DFT results

compound	case	functional	remark	phonon thermal conductivity at 200 K [W/m-K]	phonon thermal conductivity at 400 K [W/m-K]	phonon thermal conductivity at 600 K [W/m-K]
zincblende SiC	B_i, charge +3, defect conc. 1E20 cm-3, w/o free-carrier scattering	HSE06 (partly with r2SCAN force constants) + T-matrix and Boltzmann transport	the same calculation in r2SCAN missed its lab check on dopants that give free carriers; the defect's scattering is probably a little low; may not be converged in the phonon mesh	631	259	169